Simulation summary

[DFT-r2SCAN] Ti-Cu-In compound Ti₃Cu₄In₂ (space group P3̄m1, no. 164): electric field gradient Vzz at In = -4.20 ×10²¹ V/m², EFG asymmetry (In) = 0.00, modulus of the indium nuclear quadrupole coupling e²Qq/h = 78.4 MHz, highest nuclear quadrupole resonance frequency of indium = 13.1 MHz
[DFT-r2SCAN] GdPtSn (space group Pnma): electric field gradient Vzz at Gd = 3.24 ×10²¹ V/m², EFG asymmetry (Gd) = 0.12, modulus of the gadolinium nuclear quadrupole coupling e²Qq/h = 99.6 MHz, highest nuclear quadrupole resonance frequency of gadolinium = 49.9 MHz, electric field gradient Vzz at Sn = 10.5 ×10²¹ V/m², EFG asymmetry (Sn) = 0.07
[DFT-r2SCAN] molybdenum iron boride (MoFe₂B) (space group Cmcm, no. 63): electric field gradient Vzz at Mo = 5.98 ×10²¹ V/m², EFG asymmetry (Mo) = 0.83, modulus of the molybdenum nuclear quadrupole coupling e²Qq/h = 3.18 MHz, highest nuclear quadrupole resonance frequency of molybdenum = 0.865 MHz, electric field gradient Vzz at Fe = 1.00 ×10²¹ V/m², EFG asymmetry (Fe) = 0.78
[r2SCAN+rVV10] Rb3Sc3TiSe8 (space group R-3m): electric field gradient Vzz at Rb = -7.33 ×10²¹ V/m², EFG asymmetry (Rb) = 0.44, modulus of the rubidium nuclear quadrupole coupling e²Qq/h = 23.7 MHz, highest nuclear quadrupole resonance frequency of rubidium = 12.2 MHz, electric field gradient Vzz at Sc = -0.49 ×10²¹ V/m², EFG asymmetry (Sc) = 0.28
[r2SCAN+rVV10] copper beryllium gallium telluride (CuBe₂GaTe₄) (space group I4̄2m, no. 121): electric field gradient Vzz at Cu = -0.169 ×10²¹ V/m², EFG asymmetry (Cu) = 0.00, modulus of the copper nuclear quadrupole coupling e²Qq/h = 0.898 MHz, highest nuclear quadrupole resonance frequency of copper = 0.449 MHz, electric field gradient Vzz at Be = 0.062 ×10²¹ V/m², EFG asymmetry (Be) = 0.00
[DFT-r2SCAN] thallium niobium fluoride (Tl₃NbF₈) (space group P6₃mc, no. 186): electric field gradient Vzz at Tl = -5.40 ×10²¹ V/m², EFG asymmetry (Tl) = 0.27, electric field gradient Vzz at Nb = -6.59 ×10²¹ V/m², EFG asymmetry (Nb) = 0.00, modulus of the niobium nuclear quadrupole coupling e²Qq/h = 51.0 MHz, highest nuclear quadrupole resonance frequency of niobium = 8.50 MHz
[DFT-r2SCAN] VCo3Ni4 (space group I4/mmm): electric field gradient Vzz at V = -0.17 ×10²¹ V/m², EFG asymmetry (V) = 0.00, modulus of the vanadium nuclear quadrupole coupling e²Qq/h = 0.210 MHz, highest nuclear quadrupole resonance frequency of vanadium = 0.045 MHz, electric field gradient Vzz at Ni = 1.28 ×10²¹ V/m², EFG asymmetry (Ni) = 0.94
[r2SCAN+U] chromium rhodium tungsten oxide (Cr₂RhWO₈) (space group Cmmm, no. 65): electric field gradient Vzz at Cr = 3.29 ×10²¹ V/m², EFG asymmetry (Cr) = 0.60, modulus of the chromium nuclear quadrupole coupling e²Qq/h = 11.9 MHz, highest nuclear quadrupole resonance frequency of chromium = 6.30 MHz, electric field gradient Vzz at Rh = 7.93 ×10²¹ V/m², EFG asymmetry (Rh) = 0.80
[DFT-r2SCAN] Ba-Co-Al compound BaCo₂Al₅ (space group Immm, no. 71): electric field gradient Vzz at Ba = -8.45 ×10²¹ V/m², EFG asymmetry (Ba) = 0.57, modulus of the barium nuclear quadrupole coupling e²Qq/h = 48.2 MHz, highest nuclear quadrupole resonance frequency of barium = 25.4 MHz, electric field gradient Vzz at Co = 1.92 ×10²¹ V/m², EFG asymmetry (Co) = 0.09
[DFT-r2SCAN] Mg8CuZn2 (space group C2/m): electric field gradient Vzz at Cu = -0.99 ×10²¹ V/m², EFG asymmetry (Cu) = 0.94, modulus of the copper nuclear quadrupole coupling e²Qq/h = 5.28 MHz, highest nuclear quadrupole resonance frequency of copper = 3.00 MHz, electric field gradient Vzz at Zn = -1.61 ×10²¹ V/m², EFG asymmetry (Zn) = 0.90
[DFT-r2SCAN] yttrium manganese iron silicide (Y₂MnFeSi₂) (space group P4̄m2, no. 115): electric field gradient Vzz at Y = 0.99 ×10²¹ V/m², EFG asymmetry (Y) = 0.83, electric field gradient Vzz at Mn = 0.72 ×10²¹ V/m², EFG asymmetry (Mn) = 0.29, modulus of the manganese nuclear quadrupole coupling e²Qq/h = 5.76 MHz, highest nuclear quadrupole resonance frequency of manganese = 1.70 MHz
[DFT-r2SCAN] strontium nickel boride (SrNi₃B) (space group Imma, no. 74): electric field gradient Vzz at Sr = 1.53 ×10²¹ V/m², EFG asymmetry (Sr) = 0.99, modulus of the strontium nuclear quadrupole coupling e²Qq/h = 11.3 MHz, highest nuclear quadrupole resonance frequency of strontium = 1.72 MHz, electric field gradient Vzz at B = -0.98 ×10²¹ V/m², EFG asymmetry (B) = 0.47
[DFT-r2SCAN] Nd5As2O10Cl (space group C2/m): electric field gradient Vzz at As = -25.6 ×10²¹ V/m², EFG asymmetry (As) = 0.16, modulus of the arsenic nuclear quadrupole coupling e²Qq/h = 192 MHz, highest nuclear quadrupole resonance frequency of arsenic = 96.6 MHz, electric field gradient Vzz at Cl = 3.88 ×10²¹ V/m², EFG asymmetry (Cl) = 0.87
[r2SCAN+rVV10] BiThNSe₂ (space group P4/nmm, no. 129): electric field gradient Vzz at Bi = -44.2 ×10²¹ V/m², EFG asymmetry (Bi) = 0.00, modulus of the bismuth nuclear quadrupole coupling e²Qq/h = 451 MHz, highest nuclear quadrupole resonance frequency of bismuth = 75.1 MHz, electric field gradient Vzz at Th = 37.0 ×10²¹ V/m², EFG asymmetry (Th) = 0.00
[r2SCAN+rVV10] cobalt tin tantalum selenide (Co₂SnTa₄Se₁₂) (space group C2/m, no. 12): electric field gradient Vzz at Co = -4.77 ×10²¹ V/m², EFG asymmetry (Co) = 0.50, modulus of the cobalt nuclear quadrupole coupling e²Qq/h = 48.5 MHz, highest nuclear quadrupole resonance frequency of cobalt = 10.1 MHz, electric field gradient Vzz at Sn = -5.20 ×10²¹ V/m², EFG asymmetry (Sn) = 0.35
[DFT-r2SCAN] ordered Pt₂Sn₀.₅Ge₀.₅ (space group C2/c, no. 15): electric field gradient Vzz at Sn = 22.2 ×10²¹ V/m², EFG asymmetry (Sn) = 0.20, electric field gradient Vzz at Ge = 3.69 ×10²¹ V/m², EFG asymmetry (Ge) = 0.99, modulus of the germanium nuclear quadrupole coupling e²Qq/h = 17.5 MHz, highest nuclear quadrupole resonance frequency of germanium = 2.67 MHz